Relaxed structures from a DFT study of interstitial H near the interface of SiO2 on relaxed Si0.25Ge0.75(001)

They can include metastable forms and reference structures, such as a clean host or a free molecule. Learned potentials proposed many of the starting structures, and made any amorphous part.

A periodic cell (Ge70H5O72Si66, charge -1), relaxed in r2SCAN:
213
Lattice="11.2212 0 0 0 11.2212 0 0.0683 0.5976 30.4881" pbc="T T T"
O 10.574 5.569 0.111
O 11.141 0.32 0.351
O 3.578 11.122 0.437
Ge 6.679 1.172 0.507
Ge 1.678 7.423 0.492
O 5.378 9.296 0.461
Si 4.802 4.818 0.712
Si 6.687 6.379 0.725
Si 0.977 1.488 0.809
Si 10.089 10.374 0.831
Si 9.639 4.493 0.895
Si 5.888 8.368 1.72
Si 2.765 0.374 1.818
Ge 5.672 2.935 1.932
Ge 2.914 5.811 1.874
Ge 8.348 0.184 2.037
Ge 0.103 8.644 1.966
Ge 11.057 3.035 2.109
Ge 8.312 5.746 2.326
Ge 4.175 1.598 3.33
Ge 1.461 4.403 3.336
Ge 4.305 7.26 3.288
Ge 7.049 9.816 3.328
Ge 1.587 10.025 3.318
Ge 9.864 7.267 3.425
Ge 9.716 1.594 3.522
Ge 7.014 4.189 3.594
Si 2.917 8.617 4.748
Ge 5.587 11.302 4.695
Ge 0.04 0.132 4.753
Si 2.829 2.998 4.76
Ge 5.571 5.74 4.799
Ge 0.032 5.78 4.782
Si 8.479 8.605 4.829
Si 8.439 2.935 4.994
Ge 1.438 1.59 6.143
Ge 1.475 7.218 6.129
Ge 6.995 1.483 6.196
Si 4.176 4.354 6.179
Si 9.861 4.375 6.21
Ge 7.064 7.162 6.153
Si 4.23 9.966 6.163
Si 9.856 9.973 6.176
Ge 2.845 0.148 7.556
Ge 0.027 2.976 7.58
Ge 5.587 2.953 7.565
Ge 2.819 5.761 7.567
Ge 8.459 5.756 7.589
Ge 0.028 8.586 7.568
Ge 5.632 8.585 7.55
Ge 8.458 11.336 7.583
Ge 4.203 1.567 9.025
Ge 9.831 1.565 8.997
Ge 7.049 4.325 8.999
Ge 1.439 4.351 9.014
Ge 4.222 7.179 8.982
Ge 9.832 7.186 9.017
Ge 7.051 9.945 9.009
Ge 1.45 9.963 9.011
Si 2.838 2.983 10.412
Si 8.464 2.956 10.397
Ge 5.606 5.741 10.393
Ge 11.214 5.726 10.415
Si 2.857 8.567 10.395
Si 8.429 8.577 10.402
Ge 5.636 11.365 10.419
Ge 11.23 11.364 10.417
Ge 1.444 1.593 11.797
Ge 7.075 1.591 11.812
Si 4.213 4.348 11.785
Si 9.819 4.316 11.791
Ge 1.451 7.143 11.768
Ge 7.027 7.176 11.783
Si 4.231 9.942 11.762
Si 9.797 9.95 11.753
Ge 11.179 8.534 13.095
Ge 2.9 11.378 13.135
Ge 5.643 3.033 13.195
Ge 11.236 2.989 13.235
Ge 2.823 5.698 13.216
Ge 8.407 5.701 13.151
Ge 5.587 8.568 13.211
Ge 8.473 11.349 13.204
Ge 1.395 9.947 14.419
Ge 9.829 7.073 14.545
Ge 4.32 1.568 14.596
Ge 4.144 7.164 14.648
Ge 7.067 9.928 14.624
Ge 9.828 1.586 14.658
Ge 1.467 4.304 14.745
Ge 6.999 4.443 14.708
Si 8.517 8.517 15.932
Si 2.67 8.583 15.919
Si 8.402 2.993 16.013
Ge 0.084 11.328 15.96
Si 2.927 2.87 16.091
Ge 11.245 5.797 16.11
Ge 5.761 11.408 16.054
Ge 5.555 5.885 16.161
H 5.534 2.638 16.734
Ge 3.766 10.363 17.04
Si 2.035 0.86 17.13
Si 10.339 9.473 17.112
Si 0.846 7.791 17.245
Si 7.056 7.377 17.41
Si 7.25 1.554 17.454
Ge 9.914 4.192 17.459
Si 4.252 4.324 17.49
H 10.94 3.165 17.961
O 8.585 0.841 18.207
O 7.74 6.266 18.374
Si 5.546 2.68 18.499
O 3.18 5.225 18.451
O 6.512 8.548 18.451
H 3.931 9.982 18.51
O 9.974 9.866 18.679
O 1.846 0.833 18.794
O 4.365 1.558 18.852
O 1 7.645 18.9
Si 8.87 5.463 19.198
Si 9.096 11.051 19.351
Si 2.976 1.609 19.668
Si 2.376 4.672 19.744
O 0.846 5.18 19.738
O 2.371 3.084 19.811
O 9.906 6.57 19.811
Si 6.701 9.173 19.933
O 6.055 3.089 20.027
Si 0.287 6.679 19.986
O 7.77 10.378 20.014
O 8.117 4.725 20.438
O 10.03 0.598 20.458
O 5.267 9.721 20.489
Si 6.668 4.217 20.967
O 5.615 5.451 21.038
O 7.181 8.017 20.99
O 3.236 1.031 21.148
O 2.995 5.169 21.147
O 4.005 7.54 21.263
O 0.643 7.189 21.48
Si 4.25 5.998 21.683
Si 4.466 9.019 21.718
Si 10.61 11.473 21.934
O 3.176 9.861 22.181
O 10.118 9.956 22.18
O 0.998 11.483 22.178
Si 2.61 11.379 22.339
O 6.877 3.543 22.416
Si 6.967 8 22.596
O 5.574 8.8 22.913
O 9.943 1.245 23.023
Si 0.524 6.921 23.062
O 6.922 6.491 23.164
O 4.25 5.839 23.299
O 11.049 5.497 23.381
O 8.183 8.683 23.365
Si 9.699 9.152 23.5
O 3.138 0.672 23.785
O 1.958 7.007 23.786
O 10.782 8.006 23.757
Si 6.6 3.078 23.922
O 5.221 2.262 24.088
Si 9.359 1.966 24.342
O 7.748 2.024 24.352
O 9.887 3.469 24.362
Si 3.237 6.309 24.468
Si 10.165 5.011 24.641
Si 7.203 5.942 24.663
O 6.602 4.44 24.827
O 8.805 5.861 24.841
O 9.678 10.087 24.783
Si 4.103 1.397 24.864
O 2.819 5.017 25.334
O 3.956 7.39 25.43
O 9.838 1.236 25.711
O 3.192 2.437 25.695
O 6.557 7.008 25.716
O 4.773 11.589 25.943
O 11.004 5.163 26.01
Si 10.243 10.923 26
O 0.636 10.784 26.116
Si 3.229 3.881 26.395
Si 5.209 7.599 26.432
O 5.234 9.165 26.868
O 4.668 4.188 27.062
Si 4.526 10.592 27.211
O 9.598 10.312 27.356
O 2.919 10.44 27.378
Si 1.438 11.036 27.505
O 2.196 3.859 27.616
Si 10.748 5.091 27.594
O 1.341 1.389 27.814
O 5.016 6.714 27.778
O 9.242 5.595 27.942
O 10.953 3.568 28.154
Si 5.249 5.164 28.204
O 6.813 4.764 28.325
O 0.596 6.102 28.285
Si 1.191 2.88 28.39
Si 10.311 9.762 28.698
O 0.65 10.238 28.677
O 5.056 11.173 28.651
O 10.351 8.163 28.871
Si 8.082 5.438 29.055
Si 0.187 7.089 29.51
O 4.53 4.964 29.64
H 7.433 2.317 29.749
O 7.543 6.836 29.729
O 9.498 10.394 29.937
O 1.575 2.849 29.952
O 8.678 4.48 30.239
Si 5.107 11.34 30.289
H 2.749 9.042 30.445

A periodic cell (Ge70H5O72Si66, net moment 1 μB), relaxed in r2SCAN:
213
Lattice="11.2212 0 0 0 11.2212 0 0.0683 0.5976 30.4881" pbc="T T T"
O 10.56 5.574 0.092
O 11.15 0.315 0.354
O 3.576 11.113 0.447
Ge 6.677 1.163 0.504
Ge 1.67 7.418 0.484
O 5.376 9.288 0.465
Si 4.8 4.812 0.711
Si 6.686 6.372 0.727
Si 0.983 1.486 0.812
Si 10.094 10.373 0.831
Si 9.64 4.493 0.887
Si 5.889 8.361 1.721
Si 2.767 0.368 1.826
Ge 5.672 2.927 1.929
Ge 2.91 5.807 1.869
Ge 8.349 0.18 2.035
Ge 0.104 8.638 1.965
Ge 11.058 3.034 2.104
Ge 8.314 5.738 2.327
Ge 4.18 1.592 3.335
Ge 1.463 4.397 3.335
Ge 4.304 7.252 3.287
Ge 7.055 9.809 3.326
Ge 1.587 10.016 3.322
Ge 9.867 7.26 3.424
Ge 9.718 1.59 3.518
Ge 7.016 4.179 3.593
Ge 5.593 11.292 4.695
Ge 0.041 0.125 4.752
Si 2.832 2.993 4.76
Ge 5.571 5.732 4.796
Ge 0.035 5.771 4.782
Si 2.92 8.609 4.751
Si 8.482 8.598 4.83
Si 8.442 2.927 4.994
Ge 1.441 1.581 6.142
Ge 1.479 7.207 6.13
Ge 7.002 1.47 6.197
Si 4.179 4.347 6.18
Si 9.866 4.366 6.211
Ge 7.067 7.153 6.151
Si 4.236 9.957 6.165
Si 9.861 9.964 6.178
Ge 5.591 2.941 7.559
Ge 0.032 2.965 7.581
Ge 8.462 5.747 7.587
Ge 2.822 5.753 7.572
Ge 0.033 8.575 7.567
Ge 5.638 8.575 7.551
Ge 8.466 11.324 7.59
Ge 2.85 11.36 7.554
Ge 4.209 1.559 9.021
Ge 9.843 1.553 9.003
Ge 1.442 4.34 9.019
Ge 7.053 4.311 8.992
Ge 4.228 7.173 8.985
Ge 9.837 7.175 9.016
Ge 7.058 9.93 9.014
Ge 1.458 9.951 9.008
Si 8.468 2.944 10.394
Si 2.847 2.971 10.413
Ge 5.613 5.727 10.387
Ge 11.213 5.714 10.42
Si 2.862 8.561 10.4
Si 8.44 8.562 10.41
Ge 0.025 11.348 10.422
Ge 5.642 11.357 10.416
Ge 1.463 1.579 11.806
Ge 7.086 1.576 11.81
Si 4.218 4.341 11.784
Si 9.814 4.298 11.796
Ge 1.452 7.132 11.767
Ge 7.038 7.146 11.782
Si 4.241 9.94 11.765
Si 9.812 9.937 11.759
Ge 11.188 8.518 13.106
Ge 5.658 3.029 13.187
Ge 11.234 2.966 13.225
Ge 2.824 5.687 13.213
Ge 8.412 5.68 13.175
Ge 5.601 8.55 13.188
Ge 8.491 11.343 13.206
Ge 2.911 11.362 13.163
Ge 1.399 9.932 14.438
Ge 4.34 1.583 14.602
Ge 9.839 7.053 14.562
Ge 4.147 7.169 14.624
Ge 7.096 9.887 14.595
Ge 9.85 1.566 14.675
Ge 1.443 4.297 14.726
Ge 6.989 4.42 14.737
Si 2.683 8.564 15.922
Si 8.431 2.977 16.047
Si 8.525 8.489 15.952
Ge 0.087 11.293 15.995
Ge 5.768 11.341 16.012
Si 2.869 2.84 16.067
Ge 11.248 5.77 16.131
Ge 5.534 5.907 16.163
Ge 3.78 10.339 17.05
Si 10.366 9.412 17.137
Si 2.045 0.829 17.153
H 5.527 3.107 17.18
Si 0.883 7.751 17.26
Si 7.379 1.361 17.387
Si 4.065 4.423 17.41
Si 7.048 7.366 17.428
Ge 9.91 4.196 17.523
H 10.927 3.164 18.034
O 8.688 0.674 18.131
O 2.988 5.261 18.387
O 7.697 6.236 18.396
Si 5.75 2.43 18.541
O 6.513 8.549 18.456
H 3.975 9.982 18.521
O 10.033 9.752 18.729
O 1.905 0.821 18.821
O 1.058 7.627 18.914
O 4.407 1.625 18.96
Si 8.876 5.524 19.238
Si 9.159 10.956 19.362
Si 2.97 1.648 19.717
Si 2.287 4.697 19.746
O 2.325 3.108 19.79
O 6.22 3.361 19.752
O 0.759 5.195 19.82
O 9.896 6.688 19.755
Si 6.71 9.168 19.941
Si 0.271 6.733 20.011
O 7.791 10.367 20.009
O 10.064 0.566 20.435
O 5.288 9.743 20.493
O 8.178 4.862 20.557
Si 6.695 4.333 20.94
O 5.593 5.51 21.01
O 7.187 8.014 20.991
O 2.992 5.199 21.097
O 3.232 1.105 21.204
O 3.979 7.577 21.241
O 0.604 7.25 21.502
Si 4.225 6.039 21.667
Si 4.471 9.04 21.715
Si 10.619 11.462 21.933
O 3.193 9.898 22.165
O 10.102 9.956 22.186
O 1.004 11.469 22.167
O 6.741 3.481 22.3
Si 2.608 11.399 22.366
Si 6.967 7.994 22.599
O 5.572 8.791 22.907
O 9.961 1.26 22.994
O 6.923 6.478 23.142
Si 0.503 6.955 23.085
O 4.226 5.86 23.276
O 11.028 5.53 23.383
O 8.176 8.677 23.374
Si 9.684 9.17 23.522
O 3.11 0.662 23.824
Si 6.564 3.056 23.846
O 1.95 7.024 23.782
O 10.779 8.04 23.802
O 5.192 2.246 24.063
O 7.73 2.009 24.233
Si 9.34 1.979 24.299
O 9.84 3.492 24.302
Si 3.221 6.314 24.465
Si 10.145 5.018 24.637
Si 7.192 5.929 24.647
O 6.605 4.417 24.745
O 9.639 10.131 24.782
Si 4.094 1.396 24.882
O 8.79 5.872 24.852
O 2.806 5.01 25.311
O 3.939 7.385 25.434
O 9.798 1.274 25.687
O 3.193 2.443 25.708
O 6.526 6.982 25.696
O 10.988 5.125 26.004
Si 10.215 10.965 25.999
O 4.784 11.597 25.951
O 0.609 10.829 26.101
Si 3.223 3.893 26.395
Si 5.196 7.595 26.431
O 5.228 9.164 26.852
O 4.667 4.216 27.042
Si 4.516 10.588 27.208
O 2.906 10.443 27.341
O 9.582 10.349 27.357
Si 1.43 11.051 27.487
O 2.198 3.876 27.62
Si 10.741 5.083 27.593
O 1.355 1.401 27.812
O 5.018 6.725 27.787
O 9.236 5.588 27.938
O 10.959 3.57 28.17
Si 5.247 5.172 28.204
O 6.809 4.764 28.321
O 0.585 6.112 28.265
Si 1.201 2.888 28.398
Si 10.305 9.776 28.688
O 0.645 10.248 28.655
O 5.035 11.156 28.654
O 10.346 8.175 28.85
Si 8.078 5.433 29.055
Si 0.175 7.096 29.493
O 4.527 4.962 29.638
H 7.433 2.311 29.748
O 7.54 6.831 29.73
O 9.502 10.396 29.938
O 1.589 2.848 29.958
O 8.674 4.474 30.239
Si 5.101 11.33 30.292
H 2.745 9.038 30.445

A periodic cell (Ge70H5O72Si66, net moment 1 μB), relaxed in r2SCAN:
213
Lattice="11.2212 0 0 0 11.2212 0 0.0683 0.5976 30.4881" pbc="T T T"
O 10.58 5.558 0.102
O 11.129 0.315 0.345
O 3.573 11.125 0.428
Ge 6.676 1.174 0.499
Ge 1.677 7.426 0.488
O 5.371 9.297 0.459
Si 4.799 4.823 0.703
Si 6.684 6.383 0.717
Si 0.966 1.484 0.797
Si 10.082 10.37 0.832
Si 9.638 4.49 0.888
Si 5.884 8.37 1.717
Si 2.759 0.379 1.807
Ge 5.667 2.939 1.921
Ge 2.912 5.814 1.868
Ge 8.342 0.188 2.033
Ge 0.102 8.646 1.962
Ge 11.054 3.034 2.1
Ge 8.311 5.749 2.314
Ge 4.167 1.606 3.318
Ge 1.455 4.409 3.326
Ge 4.3 7.266 3.283
Ge 7.043 9.823 3.322
Ge 1.583 10.033 3.31
Ge 9.858 7.272 3.416
Ge 9.711 1.599 3.515
Ge 7.01 4.196 3.582
Ge 0.036 0.139 4.744
Si 2.825 3.008 4.75
Si 2.913 8.628 4.74
Ge 5.579 11.311 4.683
Ge 5.568 5.749 4.789
Ge 0.027 5.787 4.772
Si 8.475 8.614 4.82
Si 8.434 2.945 4.983
Ge 1.432 1.601 6.131
Ge 1.468 7.23 6.116
Ge 7.059 7.173 6.142
Ge 6.987 1.494 6.18
Si 4.171 4.366 6.166
Si 9.856 4.386 6.2
Si 4.225 9.978 6.155
Si 9.851 9.984 6.165
Ge 2.84 0.163 7.544
Ge 5.582 2.965 7.549
Ge 2.816 5.777 7.549
Ge 5.629 8.599 7.538
Ge 0.023 2.99 7.568
Ge 8.454 5.771 7.578
Ge 0.023 8.601 7.555
Ge 8.453 11.351 7.565
Ge 4.197 1.586 9.011
Ge 9.822 1.581 8.981
Ge 7.042 4.34 8.983
Ge 1.436 4.371 8.998
Ge 4.214 7.198 8.967
Ge 9.825 7.205 9.004
Ge 1.444 9.981 8.998
Ge 7.048 9.963 8.994
Si 2.835 3.006 10.397
Si 8.459 2.977 10.381
Ge 11.211 5.749 10.398
Ge 5.599 5.758 10.375
Si 2.851 8.589 10.383
Si 8.426 8.598 10.391
Ge 5.633 11.385 10.402
Ge 11.223 11.384 10.402
Si 4.226 9.968 11.744
Si 9.796 9.972 11.742
Ge 1.436 1.619 11.775
Ge 7.069 1.613 11.794
Si 9.812 4.341 11.769
Si 4.205 4.372 11.773
Ge 1.443 7.168 11.754
Ge 7.02 7.192 11.762
Ge 8.411 5.731 13.135
Ge 11.179 8.56 13.088
Ge 2.898 11.412 13.114
Ge 11.231 3.021 13.208
Ge 5.645 3.065 13.177
Ge 2.812 5.724 13.203
Ge 5.577 8.585 13.182
Ge 8.47 11.376 13.187
Ge 1.397 9.983 14.4
Ge 9.829 7.098 14.54
Ge 4.319 1.615 14.586
Ge 9.832 1.618 14.633
Ge 4.126 7.201 14.628
Ge 7.067 9.933 14.585
Ge 1.446 4.341 14.732
Ge 6.993 4.473 14.698
Si 8.51 8.539 15.92
Si 2.658 8.619 15.909
Ge 0.093 11.371 15.939
Si 8.408 3.023 15.997
Ge 5.742 11.389 16.008
Si 2.902 2.901 16.082
Ge 11.239 5.834 16.123
Ge 5.553 5.938 16.14
Ge 3.761 10.387 17.042
Si 2.043 0.886 17.135
Si 10.317 9.533 17.085
Si 0.832 7.851 17.245
Si 7.216 1.537 17.345
Si 4.219 4.384 17.418
Si 7.051 7.41 17.411
Ge 9.897 4.223 17.477
H 10.904 3.191 18.01
Si 5.474 2.672 18.349
O 8.416 1.026 18.43
O 7.695 6.283 18.398
O 3.218 5.165 18.521
O 6.513 8.583 18.454
H 3.953 10.026 18.514
O 9.896 9.986 18.623
O 1.863 0.84 18.802
O 1.026 7.719 18.901
O 4.38 1.663 19.041
Si 8.881 5.546 19.201
Si 9.042 11.108 19.4
Si 2.919 1.625 19.741
O 0.818 5.238 19.695
Si 2.322 4.668 19.775
O 9.911 6.682 19.753
O 2.27 3.082 19.888
O 6.412 3.052 19.945
H 7.072 2.336 20.01
Si 0.293 6.749 19.968
Si 6.689 9.171 19.95
O 7.753 10.379 20.077
O 10.013 0.612 20.5
O 8.167 4.883 20.534
O 5.255 9.716 20.51
O 5.501 5.277 20.978
O 7.16 7.988 20.982
Si 6.765 4.307 21.053
O 3.179 1.01 21.2
O 2.907 5.185 21.185
O 4.056 7.5 21.247
O 0.625 7.218 21.477
Si 4.204 5.959 21.694
Si 4.467 8.989 21.732
Si 10.586 11.447 21.973
O 3.165 9.813 22.191
O 10.049 9.943 22.19
O 0.971 11.409 22.224
O 6.911 3.479 22.409
Si 2.582 11.323 22.383
Si 6.96 7.957 22.591
O 5.578 8.769 22.924
O 9.938 1.24 23.048
O 6.894 6.419 23.101
Si 0.517 6.926 23.058
O 4.253 5.806 23.301
O 11.023 5.508 23.361
O 8.187 8.586 23.381
Si 9.68 9.13 23.523
O 1.967 6.984 23.75
O 3.131 0.617 23.816
O 10.808 8.025 23.777
Si 6.598 3.035 23.942
O 5.218 2.218 24.046
O 7.75 1.999 24.376
Si 9.365 1.958 24.374
O 9.874 3.468 24.361
Si 3.227 6.293 24.468
Si 10.153 5.014 24.632
Si 7.18 5.92 24.632
O 6.58 4.416 24.801
O 8.779 5.85 24.805
O 9.624 10.087 24.789
Si 4.104 1.373 24.868
O 2.803 5.006 25.329
O 3.939 7.386 25.414
O 9.846 1.227 25.734
O 3.203 2.438 25.669
O 6.529 7.005 25.652
O 10.99 5.184 25.994
Si 10.226 10.901 26.01
O 4.791 11.591 25.951
O 0.618 10.744 26.103
Si 3.227 3.872 26.392
Si 5.199 7.597 26.41
O 5.229 9.16 26.844
O 4.667 4.187 27.048
Si 4.523 10.585 27.211
O 9.582 10.294 27.363
O 2.914 10.439 27.352
Si 1.427 11.021 27.488
O 2.193 3.84 27.605
Si 10.742 5.095 27.584
O 1.319 1.378 27.773
O 5.028 6.709 27.751
O 9.236 5.598 27.929
O 10.944 3.563 28.119
Si 5.252 5.161 28.195
O 6.815 4.76 28.31
O 0.597 6.096 28.275
Si 1.174 2.864 28.368
O 5.048 11.159 28.648
Si 10.307 9.749 28.704
O 0.645 10.233 28.669
O 10.353 8.151 28.867
Si 8.079 5.438 29.048
Si 0.192 7.081 29.506
O 4.528 4.975 29.627
H 7.43 2.317 29.739
O 7.534 6.835 29.716
O 1.554 2.831 29.928
O 9.493 10.381 29.94
O 8.677 4.48 30.23
Si 5.103 11.34 30.288
H 2.747 9.044 30.437

A periodic cell (Ge70H5O72Si66, net moment 1 μB), relaxed in r2SCAN:
213
Lattice="11.2212 0 0 0 11.2212 0 0.0683 0.5976 30.4881" pbc="T T T"
O 10.573 5.555 0.086
O 11.135 0.322 0.35
O 3.566 11.125 0.444
Ge 6.671 1.172 0.505
Ge 1.663 7.419 0.465
O 5.363 9.297 0.466
Si 4.792 4.804 0.712
Si 6.676 6.37 0.712
Si 0.964 1.489 0.827
Si 10.079 10.376 0.817
Si 9.639 4.489 0.884
Si 5.882 8.361 1.712
Si 2.757 0.375 1.824
Ge 5.67 2.932 1.935
Ge 2.901 5.811 1.855
Ge 0.097 8.643 1.946
Ge 8.342 0.185 2.029
Ge 11.044 3.038 2.118
Ge 8.31 5.747 2.311
Ge 4.173 1.599 3.33
Ge 1.458 4.407 3.328
Ge 4.295 7.256 3.274
Ge 7.047 9.814 3.316
Ge 1.578 10.019 3.308
Ge 9.861 7.269 3.409
Ge 9.705 1.592 3.519
Ge 7.017 4.191 3.585
Ge 0.037 0.132 4.74
Si 2.915 8.617 4.735
Ge 5.588 11.301 4.684
Si 2.829 3.006 4.752
Ge 5.568 5.742 4.782
Ge 0.03 5.785 4.769
Si 8.479 8.609 4.816
Si 8.436 2.938 4.988
Ge 1.436 1.594 6.126
Ge 1.473 7.222 6.116
Ge 7.062 7.165 6.133
Si 4.229 9.968 6.148
Ge 6.995 1.484 6.185
Si 4.177 4.362 6.167
Si 9.862 4.379 6.196
Si 9.856 9.977 6.163
Ge 2.847 0.155 7.536
Ge 5.588 2.958 7.546
Ge 5.635 8.591 7.531
Ge 0.03 2.982 7.562
Ge 2.822 5.772 7.555
Ge 8.459 5.762 7.568
Ge 0.03 8.595 7.552
Ge 8.464 11.343 7.573
Ge 4.204 1.577 9.002
Ge 9.843 1.574 8.984
Ge 7.052 4.33 8.975
Ge 1.44 4.361 8.995
Ge 4.225 7.195 8.967
Ge 9.831 7.194 8.992
Ge 7.054 9.949 8.989
Ge 1.454 9.974 8.992
Si 2.844 2.995 10.389
Si 8.473 2.968 10.373
Ge 11.215 5.74 10.389
Ge 5.613 5.75 10.366
Si 2.857 8.585 10.381
Si 8.437 8.586 10.382
Ge 0.026 11.376 10.408
Ge 5.64 11.375 10.39
Ge 1.448 7.157 11.744
Si 4.238 9.966 11.743
Si 9.811 9.956 11.729
Ge 1.462 1.617 11.791
Ge 7.088 1.592 11.776
Si 9.826 4.328 11.766
Si 4.213 4.366 11.755
Ge 7.034 7.178 11.756
Ge 5.66 3.049 13.14
Ge 8.436 5.726 13.13
Ge 11.185 8.545 13.082
Ge 2.908 11.391 13.14
Ge 11.244 3.015 13.215
Ge 2.814 5.708 13.186
Ge 5.589 8.574 13.167
Ge 8.492 11.36 13.172
Ge 1.391 9.969 14.41
Ge 9.846 7.086 14.549
Ge 4.342 1.613 14.565
Ge 9.844 1.603 14.626
Ge 4.118 7.199 14.596
Ge 7.088 9.914 14.561
Ge 1.439 4.356 14.738
Ge 7.01 4.454 14.652
Si 8.51 8.521 15.915
Si 2.663 8.605 15.906
Si 2.886 2.877 16.04
Si 8.434 3.024 15.977
Ge 0.093 11.362 15.954
Ge 5.763 11.366 15.973
Ge 5.555 5.924 16.068
Ge 11.233 5.83 16.163
Ge 3.788 10.369 17.017
Si 2.064 0.862 17.131
Si 10.305 9.521 17.087
Si 7.229 1.533 17.315
Si 4.314 4.287 17.343
Si 0.831 7.87 17.252
Si 7.069 7.346 17.382
Ge 9.944 4.162 17.511
H 11.028 3.072 17.726
H 7.297 5.291 18.152
O 8.441 0.887 18.252
O 7.762 6.126 18.272
Si 5.602 2.683 18.518
O 3.459 5.083 18.539
O 6.556 8.467 18.478
H 4.008 10.012 18.483
O 9.893 9.92 18.636
O 1.929 0.8 18.796
O 1.005 7.847 18.914
O 4.429 1.681 19.085
Si 9.013 11.07 19.355
O 1.045 5.357 19.564
Si 2.949 1.633 19.74
Si 2.469 4.653 19.747
O 2.256 3.078 19.784
O 6.371 3.352 19.784
Si 9.496 4.972 19.839
O 10.044 6.535 19.893
Si 0.421 6.794 19.992
Si 6.683 9.127 19.955
O 7.702 10.377 20.014
O 9.972 0.61 20.439
O 5.221 9.647 20.464
O 8.143 4.955 20.749
Si 6.691 4.322 21.024
O 7.184 8.016 21.035
O 5.566 5.475 21.061
O 3.151 1.08 21.229
O 3.008 5.075 21.201
O 3.915 7.515 21.29
O 0.797 7.199 21.508
Si 4.205 5.991 21.741
Si 4.414 8.993 21.718
Si 10.543 11.458 21.92
O 10.002 9.953 22.14
O 3.14 9.866 22.163
O 0.929 11.424 22.18
O 6.681 3.439 22.362
Si 2.539 11.361 22.381
Si 6.933 7.998 22.634
O 5.522 8.783 22.911
O 9.895 1.245 22.997
Si 0.53 6.929 23.077
O 6.881 6.483 23.182
O 4.213 5.85 23.35
O 11.029 5.51 23.364
O 8.126 8.69 23.436
Si 9.651 9.158 23.492
O 10.745 8.014 23.695
O 3.058 0.633 23.835
Si 6.526 3.037 23.912
O 1.922 7.017 23.877
O 5.152 2.228 24.122
O 7.698 1.998 24.306
Si 9.31 1.967 24.316
O 9.816 3.479 24.292
Si 3.203 6.303 24.533
Si 10.136 5.005 24.618
Si 7.178 5.923 24.676
O 6.587 4.411 24.789
O 8.782 5.863 24.837
O 9.713 10.109 24.758
Si 4.042 1.36 24.903
O 2.791 4.986 25.358
O 3.929 7.372 25.495
O 9.802 1.255 25.689
O 3.145 2.406 25.74
O 6.527 6.97 25.741
O 10.976 5.11 25.988
Si 10.236 10.949 25.993
O 4.737 11.551 25.957
O 0.628 10.836 26.128
Si 3.211 3.858 26.424
Si 5.195 7.575 26.48
O 5.226 9.142 26.908
O 4.664 4.169 27.058
Si 4.503 10.567 27.237
O 9.582 10.32 27.337
O 2.897 10.415 27.404
Si 1.427 11.04 27.528
Si 10.731 5.073 27.578
O 2.199 3.863 27.659
O 5.012 6.687 27.822
O 1.353 1.387 27.87
O 9.224 5.573 27.926
O 10.95 3.562 28.163
Si 5.242 5.128 28.219
O 0.569 6.113 28.244
O 6.806 4.729 28.331
Si 1.188 2.884 28.424
Si 10.283 9.761 28.685
O 0.623 10.228 28.677
O 5.039 11.171 28.661
O 10.318 8.162 28.861
Si 8.073 5.417 29.05
Si 0.166 7.087 29.481
H 7.422 2.316 29.746
O 4.522 4.914 29.652
O 7.532 6.817 29.718
O 9.477 10.403 29.925
O 1.563 2.875 29.987
O 8.676 4.466 30.238
Si 5.094 11.341 30.297
H 2.74 9.038 30.429
